Computed values

crystal & space group & theory & result \\
\hline
RbSb2Br7 & P-1 & r2SCAN+rVV10 & mean net atomic charge of Rb from Bader analysis 0.88 e; mean net atomic charge of Sb from Bader analysis 1.41 e; mean net atomic charge of Br from Bader analysis -0.53 e \\
YFeNi & Imma & r²SCAN & mean net atomic charge of Y from Bader analysis 1.46 e; mean net atomic charge of Fe from Bader analysis -0.47 e; mean net atomic charge of Ni from Bader analysis -0.99 e \\
CaY₄Zn₅ & P4/mmm & r²SCAN & mean net atomic charge of Ca from Bader analysis 1.30 e; mean net atomic charge of Y from Bader analysis 1.48 e; mean net atomic charge of Zn from Bader analysis -1.45 e \\
MoFeAs2 & Pmc21 & r²SCAN & mean net atomic charge of Mo from Bader analysis 0.71 e; mean net atomic charge of Fe from Bader analysis 0.50 e; mean net atomic charge of As from Bader analysis -0.60 e \\
YCu2Ge & Cmcm & r²SCAN & mean net atomic charge of Y from Bader analysis 1.69 e; mean net atomic charge of Cu from Bader analysis -0.44 e; mean net atomic charge of Ge from Bader analysis -0.81 e \\
Mn₃Pt & P6₃/mmc & r²SCAN & mean net atomic charge of Mn from Bader analysis 0.54 e; mean net atomic charge of Pt from Bader analysis -1.63 e \\
BaCuGe₂ & R-3m & r²SCAN & mean net atomic charge of Ba from Bader analysis 1.14 e; mean net atomic charge of Cu from Bader analysis -0.23 e; mean net atomic charge of Ge from Bader analysis -0.45 e \\
Lu₅Si₃C & P6₃/mcm & r²SCAN & mean net atomic charge of Lu from Bader analysis 1.58 e; mean net atomic charge of Si from Bader analysis -1.94 e; mean net atomic charge of C from Bader analysis -2.07 e \\
Sc₂ZrNi₂ & P4/mbm & r²SCAN & mean net atomic charge of Sc from Bader analysis 1.46 e; mean net atomic charge of Zr from Bader analysis 0.58 e; mean net atomic charge of Ni from Bader analysis -1.75 e \\
Rb₂KAlP₂ & Ibam & r2SCAN+rVV10 & mean net atomic charge of Rb from Bader analysis 0.73 e; mean net atomic charge of K from Bader analysis 0.72 e; mean net atomic charge of Al from Bader analysis 2.06 e; mean net atomic charge of P from Bader analysis -2.13 e \\
Ag₃Zn₃Al₂ & C2/m & r²SCAN & mean net atomic charge of Ag from Bader analysis -0.66 e; mean net atomic charge of Zn from Bader analysis -0.01 e; mean net atomic charge of Al from Bader analysis 1.01 e \\
Tl₃GeF₇ & Cm & r2SCAN+rVV10 & mean net atomic charge of Tl from Bader analysis 0.87 e; mean net atomic charge of Ge from Bader analysis 2.79 e; mean net atomic charge of F from Bader analysis -0.77 e \\